| compound | symmetry | system | functional | remark | surface energy [J/m^2] |
|---|---|---|---|---|---|
| V₄Ru₄Ir₅ | I4/m | (1 0 1) facet, 10.5 Å film | GGA-PBEsol | - | 3.41 |
| BaZnIn₃ | I4mm | (1 0 0) facet, 7.1 Å film | GGA-PBEsol | - | 0.75 |
| AgIn₈ | I4/mmm | (1 0 0) facet, 9.8 Å film | HSE03 | doubtful: it includes the strain energy of another functional's geometry | 0.37 |
| Nb₄Ru₅Co | C2/m | (1 1 0) facet, 11.9 Å film | HSE | doubtful: it includes the strain energy of another functional's geometry | 3.02 |
| BeAg₂I₄ | I4̄2m | (1 0 1) facet, 11.2 Å film | SevenNet-0 (machine-learned potential) | - | 0.05 |
| MnAuAg | I4mm | (1 1 0) facet, 7.1 Å film | LDA | doubtful: it includes the strain energy of another functional's geometry | 1.68 |
| Cd₃STe₂ | Imm2 | (0 1 0) facet, 13.3 Å film | Stillinger-Weber (force field) | - | 0.62 |
| TlHfS₂F | P2₁/m | (0 1 0) facet, 12.7 Å film | LDA | doubtful: it includes the strain energy of another functional's geometry | 0.68 |
| Sc₂Se₃ | P2₁/m | (0 1 0) facet, 9.5 Å film | GGA-PBEsol | - | 0.78 |
| Ba4In2O | I41/amd | (001) surface, 22.8 Å film | r²SCAN | - | 0.54 |
| ordered Rb₀.₆Li₀.₄I | Immm | (0 1 0) facet, 9.1 Å film | r²SCAN | doubtful: the cells may differ in a second way, such as a distortion that only some of them made, so their differences needn't come from the stated change | 0.12 |
| AlGeP | P3m1 | (112̄0) facet, 3.9 Å film | TM | doubtful: it includes the strain energy of another functional's geometry | 0.88 |
| HgZn₂S₃ | R3m | (112̄0) facet, 5.8 Å film | r²SCAN+SOC | doubtful: it includes the strain energy of another functional's geometry | 0.39 |
| beta-TiCu₄ | - | (0 0 1) facet, 12.8 Å film | BEEF-vdW | doubtful: it includes the strain energy of another functional's geometry | 1.69 |
| Al2AsBi | I-42d | (110) surface, 10.6 Å film | TPSS | doubtful: it includes the strain energy of another functional's geometry | 0.52 |
| MgTe | P4₂/mnm | (1 0 0) facet, 15.5 Å film | WC | doubtful: it includes the strain energy of another functional's geometry | 0.22 |